DFT results

According to r²SCAN+rVV10, rock-salt thorium mononitride has a density of 11.93 g/cm³, a cohesive energy of 7.37 eV/atom and a states at Fermi level of 0.503 per eV per atom. As measured, ThN (Fm-3m) has a density of 11.9 g/cm³ and a cohesive energy of 1426 kJ/mol (heats of formation).